DFT results

r2SCAN+rVV10 gives sodium metagallate (NaGaO$_{2}$) (R$\bar{3}$m) a density of 5.12 g/cm³, an energy above competing phases of -115 meV/atom and a cohesive energy of 4.57 eV/atom. In experiments on NaGaO2 (β-NaFeO2 type, Pna21), the density is 3.91 g/cm³.
r2SCAN meta-GGA gives an O$_{6}$ThZr$_{2}$(111) slab (P$\bar{1}$) a surface energy of 0.96 J/m2.
r2SCAN meta-GGA predicts that MoNRe (Pnnm) has a net magnetic moment of 0.00 μB/atom.
rev-vdW-DF2 predicts that rhenium ditelluride (ReTe$_{2}$) (P$\bar{1}$) has a volume of 25.9 Å³/atom.
rev-vdW-DF2 gives ClKXe$_{34}$ (P$\bar{6}$m2) a net magnetic moment of 0.00 μB/atom.
r2SCAN meta-GGA gives C$_{5}$Sc$_{4}$TaTi (C2) a formation energy of -0.74 eV/atom.
r2SCAN+rVV10 predicts that V2ZnAl2C (P63/mmc) has a net magnetic moment of 0.00 μB/atom.
an optimally tuned hybrid with spin-orbit coupling predicts that AgCsS$_{3}$Zr (P2$_{1}$/m) has a computed band gap of 1.98 eV.
r2SCAN+rVV10 gives Na7AgTe4 (P42/nmc) a formation energy of -0.95 eV/atom.
r2SCAN meta-GGA gives N$_{12}$Nb$_{2}$Re$_{5}$W (P321) a net magnetic moment of 0.14 μB/atom.
the study of adsorption in HSE06 (starting from r2SCAN+rVV10's structures) predicts that an ordered ZnSn$_{0.5}$Ge$_{0.5}$N$_{2}$(010) slab (Pc) has an adsorption energy of S by HSE06 of -0.15 eV.
r2SCAN+rVV10 predicts that chromium thiochloride (CrSCl) (Pmmn) has an exfoliation energy of 15.9 meV/Å².
r2SCAN meta-GGA predicts that Al$_{3}$FeScZr (R3m) has a net magnetic moment of 0.21 μB/atom.
r2SCAN meta-GGA predicts that N$_{7}$Sc$_{2}$Ti$_{6}$ (Fm$\bar{3}$m) has a surface energy of the lowest termination of the easiest face of 1.53 J/m².
r2SCAN meta-GGA predicts that Mg31TiIrV15O72 (P3) has a density of 4.04 g/cm³, an energy above competing phases of 73 meV/atom and a cohesive energy of 5.59 eV/atom.
r2SCAN, Reuss's bound at 300 K gives Ge$_{4}$SiTeY$_{6}$ (Cmcm) a Reuss bulk modulus at 300 K by r2SCAN of 71.1 GPa.